First-principles data

r2SCAN run on TiRh3 [Pm-3m], (1 1 1) slab, 8.8 Å thick layer finished: mean distance to the closest neighbouring atom = 2.559 Å, slab thickness between the outermost nuclei = 6.541 Å, smallest interatomic separation = 2.552 Å
r2SCAN+SOC run on Hf2Ti3Ge4 [P21/c], (0 1 0) slab, 3.4 Å thick layer finished: workfunction = 3.49 eV
N12 run on TiWCu, (100)-oriented film, approximately 8 Å thick, indexed in the ordered unit cell, with Ni on the outermost Cu sites finished: N(E) within ~0.2 eV of EF = 1.000 states/eV per atom
HSE06 run on MoAl5 [P6322], point defect Ru(Al) (site 2 of 3), 1 of 40 replaced finished: ΔE_sub = 0.17 eV
r2SCAN run on TiCoNiCu [P4mm] (remark: doubtful: it includes the strain energy of another functional's geometry) finished: E_f = -0.21 eV/atom
r2SCAN run on Hf2FePdSb2 [I-42d] finished: mean atomic volume = 19.7 Å3/atom
HSEsol+SOC run on LaNbO4 [P2/c], (0 1 0) slab, 17.0 Å thick layer finished: ionisation energy = 7.88 eV
HSE06 run on BeV2O6 [C2], neutral vanadium self-interstitial, 36 atoms per supercell finished: calculated largest eigenvalue gap in the neighborhood of the Fermi level = 2.292 eV, calculated HOMO-LUMO gap = 2.292 eV, total spin moment per cell = 5 Bohr magnetons
PBEsol run on Mg2STe [R3m], point defect V(Mg)× (next to 1 S and 3 Te), 64 atoms per supercell finished: calculated largest eigenvalue gap in the neighborhood of the Fermi level = 1.225 eV, calculated HOMO-LUMO gap = 0.000 eV
rev-vdW-DF2 run on PdNb2S3Se3 [Cm], 2D sheet, 1-layer finished: E_f = -0.77 eV/atom
r2SCAN+SOC run on Ca2Pt7GaSi3 [I-4m2], point defect La(Ca), 1 of 4 replaced finished: N(E) within ~0.4 eV of EF = 0.320 states/eV per atom
r2SCAN run on AlB2-type NbB2, point defect Ga(Nb), with 12.5% gallium finished: N(E) within ~0.4 eV of EF = 0.351 states/eV per atom
r2SCAN+SOC run on YTi2Rh3 [P4/mmm], (1 0 1) slab, 8.8 Å thick layer finished: N(E) within ~0.2 eV of EF = 0.750 states/eV per atom
HSE06 run on Rh3NiB2 [C2/m], (100) surface, 10.9 Å film finished: workfunction = 4.93 eV
PET-MAD-S 1.6 (machine-learned potential) run on Nb2W4Mo3 [P-3m1], point defect W(Mo)× (next to 8 W), 36-atom cell, chemical potentials of the pure elements finished: formation energy E_f = -0.15 eV
MACE-MPA-0 (machine-learned potential) run on Sc6Ag5Sn [Immm] finished: mean atomic volume = 20.7 Å3/atom
r2SCAN run on CdSbO2Cl [P21/m] finished: E_f = -1.42 eV/atom
SevenNet-0 (machine-learned potential) run on Co4P4Te3Se [Pc] finished: E_f = -0.38 eV/atom
r2SCAN run on Au3InAl [P21/m], (0 1 0) slab, 8.5 Å thick layer finished: workfunction = 4.50 eV
DD-RSH-CAM run on Y2SiMoO8 [C2], point defect Mo(Y)× (site 1 of 2), 24 atoms per supercell (remark: doubtful: the result may have an error that comes from the set-up or the analysis) finished: calculated largest eigenvalue gap in the neighborhood of the Fermi level = 2.344 eV
r2SCAN run on trirutile Ta2VO6, point defect Co(V), 1 of 4 replaced (remark: not the ground state; doubtful) finished: largest on-site spin moment = 2.622 Bohr magnetons
r2SCAN run on Zr5Se4 [I4/m], (0 0 1) slab, 5.4 Å thick layer finished: mean distance to the closest neighbouring atom = 2.692 Å, slab thickness between the outermost nuclei = 3.775 Å, smallest interatomic separation = 2.658 Å
r2SCAN run on NiCu2Si [I-4m2], point defect V(Cu)× (site 2 of 2), 32-atom cell, chemical potentials of the pure elements finished: formation energy E_f = 0.59 eV
HSE06 run on Ga5PAs4 [I-4m2] finished: E_f = -0.47 eV/atom